{"formula": "CH3CH(CH2)CH3 transfer from adsorbed Al(CH3CH(CH2)CH3)(Cp) to the Al/Sc-terminated Al3Sc(111) surface leaving adsorbed Al(Cp)", "xc": "optB88-vdW//rev-vdW-DF2", "remark": "the same calculation in rev-vdW-DF2 missed its lab check", "activation energy (Ea) relative to the adsorbed reactant state [eV]": 0.73}